First-principles data

formula & method & remark & result \\
\hline
Pnma CaSnO3(010) on P42/nmc HfO2(001) & r2SCAN+rVV10 & - & work of separation 1.81 J/m²; shortest distance across 1.99 Å; interface dipole -1.02 eV \\
Cmcm V2B3(010) on P213 RuGe(100) & r2SCAN+rVV10 & this method failed a lab check: work of separation & work of separation 4.25 J/m² \\
I4/m Nb5Se4(110) on P212121 Ag2SiO3(001) & r2SCAN+rVV10 & this method failed a lab check: work of separation & work of separation 1.51 J/m² \\
cubic ZrN(100) grown on orthorhombic Cu2HgSiSe4(010) & r2SCAN+rVV10 & this method failed a lab check: work of separation & work of separation 1.17 J/m² \\
cubic AlP(110) grown on cubic GaP(110) & r2SCAN+rVV10 & - & work of separation 2.22 J/m²; shortest distance across 2.35 Å; interface dipole -0.15 eV \\
cubic HoRh(110) grown on orthorhombic YCuS2(100) & r2SCAN+rVV10 & this method failed a lab check: work of separation & work of separation 1.25 J/m² \\
orthorhombic NiSi(001) grown on cubic ZnSe(110) & r2SCAN+rVV10 & this method failed a lab check: work of separation & work of separation 1.04 J/m² \\
TaN(10-11) [P-62m] grown on cubic TmTl(110) & r2SCAN+rVV10 & - & work of separation 2.76 J/m²; shortest distance across 2.22 Å; contact potential 0.21 eV \\
monoclinic Bi2Se3O10(100) grown on tetragonal BaWO4(112) & r2SCAN+rVV10 & - & work of separation 0.59 J/m²; shortest distance across 2.46 Å; interface dipole 1.25 eV \\
orthorhombic Sr3P4(010) grown on trigonal HfSe2(0001) & r2SCAN+rVV10 & - & work of separation 0.49 J/m²; shortest distance across 2.99 Å; interface dipole -1.83 eV \\
Pn-3m Cu2O(111) on Pnma SrZnO2(001) & r2SCAN+rVV10 & - & work of separation 1.74 J/m²; shortest distance across 1.87 Å; interface dipole 1.22 eV \\
Ag(001) on ZrN(110) (rock salt structure) & r2SCAN+rVV10 & - & work of separation 2.08 J/m²; work of adhesion (at most twice the metal's surface energy) 2.08 J/m²; contact angle 53 degrees; spacing 2.42 Å \\